Calculated properties

| crystal | symmetry | system | theory | remark | relative lowering of the 300 K lattice thermal conductivity [%] | extra thermal resistivity at room temperature [m K/kW] |
|---|---|---|---|---|---|---|
| 3C-silicon carbide | F-43m | interstitial B atom (B_i), charge +1, defect conc. 1E20 cm-3, w/o free-carrier scattering | PBEsol (partly with r²SCAN force constants) + T-matrix and Boltzmann transport | the same calculation in r2SCAN missed its lab check on dopants that give free carriers; the defect's scattering is probably a little low; may not be converged in the phonon mesh; from a small supercell, whose images affect the defect strongly | 40 | 1.4 |